DFT results

1. In$_{2}$GaP$_{2}$Sb [Cm]: GGA-PBEsol G$_{H}$ 31.21 GPa, Young's modulus (Voigt–Reuss–Hill average) 79.88 GPa, Poisson's ratio ν$_{H}$ in the Hill approximation 0.280, estimated Vickers hardness (empirical correlation) 4.713 GPa, polycrystalline longitudinal sound velocity 4.469 km s⁻¹, S-wave velocity of the polycrystalline material 2.471 km s⁻¹
2. Ti$_{2}$WRu [Fm$\bar{3}$m]: PET-OMat-S (machine-learned potential) G$_{H}$ 52.15 GPa, Young's modulus (Voigt–Reuss–Hill average) 143.3 GPa, elastic tensor component C$_{11}$ 283.5 GPa, elastic tensor component C$_{12}$ 143.2 GPa, elastic tensor component C$_{44}$ 42.71 GPa, Poisson's ratio ν$_{H}$ in the Hill approximation 0.374